Re-doped 2H-WSe2 (P63/mmc, 12.5% of W sites substituted, 2.0×10²¹ cm⁻³) (bulk van der Waals crystal, ordered neutral dopants, lattice fixed at undoped-host r2SCAN+rVV10 values, mm2 (C2v) site, without spin-orbit coupling) was studied in HSE06 on r2SCAN+rVV10 geometries (remark: not checked against measurements; another form is close in energy, and other methods may prefer it; its carriers are neither clearly free nor bound), where its average majority-spin Re d-level energy in the conduction band above the valence-band edge equals 2.38 eV, its lower edge of the majority-spin Re d band in the conduction band relative to the VBM equals 2.02 eV, its top of the Re d level in the majority-spin channel of the conduction band above the valence band maximum equals 2.91 eV, its electron filling of the spin-majority Re d-derived level in the conduction band equals 0.0 % and its share on Re of the majority-spin Re d level in the conduction band equals 35 %.